Calculated properties

LDA gives Pt5PdCu6 (001) [P2/m] (6.5-Å-thick slab) (remark: doubtful: it includes the strain energy of another functional's geometry) a surface energy per unit area of 2.16 J m-2.